Computed values

GaEt3 adsorbed on amorphous SiO2 with 4.1 Si-CH3 per nm², adsorbed without dissociation, 0.69/nm² | r2SCAN+rVV10 (remark: one small patch, and a learned potential made the glass) | shortest bond from adsorbate Ga to surface O: 2.44 Å | largest Δd(Ga-C) on adsorption: 0.025 Å
GaMe3 adsorbed on hydroxylated wurtzite ZnO(10-10), with 3.0 terminal OH, 3.0 bridging OH and 3.0 H2O per nm², coverage 0.75 per nm², intact | r2SCAN+rVV10 (remark: a bond of the surface opens) | shortest bond from adsorbate Ga to surface O: 2.03 Å | largest Δd(Ga-C) on adsorption: 0.046 Å
GaMe3 adsorbed on hydroxylated monoclinic HfO2(001), with 7.6 bridging OH per nm², adsorbed without dissociation, 0.95/nm² | r2SCAN+rVV10 | shortest bond from adsorbate Ga to surface O: 2.06 Å | largest Δd(Ga-C) on adsorption: 0.047 Å